First-principles data

- gas-phase dissociative electron attachment e⁻ + NHMe → CH2=NH + H⁻, parent molecule: methylaminyl radical: PBE0-D3(BJ)//ωB97X-D3(BJ) (remark: not checked against measurements) thermochemical threshold energy at 0 K 0.87 eV